First-principles data

| Formula | Space group | Case | Method | Remark | Surface energy [J/m²] |
|---|---|---|---|---|---|
| (100)-oriented Mn2CaNP surface | Cmcm | film thickness 7.1 Å | HSE06 | doubtful: it includes the strain energy of another functional's geometry | 0.99 |